Calculated properties

| formula | symmetry | method | result |
|---|---|---|---|
| K4Pd2TeSe3 | Cm | HSE06 hybrid DFT | G_Hill 10.25 GPa; polycrystalline Young's modulus (Hill) 27.33 GPa; ΔE_mix vs. Cmc21 K2PdSe2 and Cmc21 K2PdTe2 9.093 meV per atom; Poisson's ratio (Hill) 0.333; speed of sound (longitudinal, polycrystalline) 3.159 km s⁻¹; isotropic aggregate V_S 1.581 km s⁻¹ |
| BCo6Sn2 | Fm-3m | MACE-MPA-0 (machine-learned potential) | G_Hill 66.67 GPa; polycrystalline Young's modulus (Hill) 177.4 GPa; elastic stiffness constant C11 241.8 GPa; elastic stiffness constant C12 141.2 GPa; elastic stiffness constant C44 80.52 GPa; Poisson's ratio (Hill) 0.331 |
| cesium fluoride (CsF2) | I4/mmm | PET-MAD-S 1.6 (machine-learned potential) | G_Hill 9.68 GPa; polycrystalline Young's modulus (Hill) 25.07 GPa; Poisson's ratio (Hill) 0.295; speed of sound (longitudinal, polycrystalline) 2.795 km s⁻¹; isotropic aggregate V_S 1.508 km s⁻¹; elastic Debye temperature θ_D 178.2 K |
| BaGeP2 | I-42d | MACE-MPA-0 (machine-learned potential) | G_Hill 19.66 GPa; polycrystalline Young's modulus (Hill) 52.29 GPa; elastic stiffness constant C11 106.2 GPa; elastic stiffness constant C12 60.89 GPa; elastic stiffness constant C13 31.66 GPa; elastic stiffness constant C33 50.66 GPa |
| barium palladium gallium arsenide (Ba2Pd6GaAs) | R-3m | PET-MAD-S 1.6 (machine-learned potential) | G_Hill 21.79 GPa; polycrystalline Young's modulus (Hill) 60.54 GPa; elastic stiffness constant C11 137.2 GPa; elastic stiffness constant C12 72.82 GPa; elastic stiffness constant C13 72.20 GPa; elastic stiffness constant C33 115.1 GPa |
| Rb2PdBr3I | Amm2 | DFT (PBEsol) | G_Hill 6.23 GPa; polycrystalline Young's modulus (Hill) 15.61 GPa; frequency of the highest optical mode at Γ in the computed cell 252.3 1/cm; Poisson's ratio (Hill) 0.252; speed of sound (longitudinal, polycrystalline) 2.163 km s⁻¹; isotropic aggregate V_S 1.245 km s⁻¹ |
| AlB2In3La2Ru4 | I4mm | PET-MAD-S 1.6 (machine-learned potential) | G_Hill 68.84 GPa; polycrystalline Young's modulus (Hill) 172.1 GPa; frequency of the highest optical mode at Γ in the computed cell 555.4 1/cm; ΔE_mix vs. P4/mmm LaRu2Al2B and P4/mmm LaRu2In2B -6.511 meV per atom; Poisson's ratio (Hill) 0.250; speed of sound (longitudinal, polycrystalline) 5.002 km s⁻¹ |
| Ti4Zr2Co5Rh intermetallic | I4/mmm | MACE-MPA-0 (machine-learned potential) | G_Hill 37.84 GPa; polycrystalline Young's modulus (Hill) 104.9 GPa; frequency of the highest optical mode at Γ in the computed cell 273.7 1/cm; ΔE_mix vs. P4/mmm Ti2ZrCo3 and P4/mmm Ti2ZrRh3 3.362 meV per atom; Poisson's ratio (Hill) 0.386; speed of sound (longitudinal, polycrystalline) 5.250 km s⁻¹ |
| Mo2S4Te2W | Cm | PET-OMat-S+D3(BJ) (machine-learned potential) | G_Hill 37.62 GPa; polycrystalline Young's modulus (Hill) 93.31 GPa; Poisson's ratio (Hill) 0.240 |
| MgZrZnSn | P-1 | PET-MAD-S 1.6 (machine-learned potential) | G_Hill 43.82 GPa; polycrystalline Young's modulus (Hill) 110.6 GPa; Poisson's ratio (Hill) 0.262; speed of sound (longitudinal, polycrystalline) 4.644 km s⁻¹; isotropic aggregate V_S 2.637 km s⁻¹; elastic Debye temperature θ_D 323.0 K |
| MgHfNiZn | F-43m | PET-OMat-S (machine-learned potential) | G_Hill 46.11 GPa; polycrystalline Young's modulus (Hill) 120.6 GPa; elastic stiffness constant C11 144.5 GPa; elastic stiffness constant C12 84.78 GPa; elastic stiffness constant C44 61.69 GPa; Poisson's ratio (Hill) 0.308 |
| Ta4FePt | P4/mcc | EAM (force field) | G_Hill 49.90 GPa; polycrystalline Young's modulus (Hill) 135.7 GPa; elastic stiffness constant C11 221.4 GPa; elastic stiffness constant C12 167.1 GPa; elastic stiffness constant C13 120.8 GPa; elastic stiffness constant C33 201.6 GPa |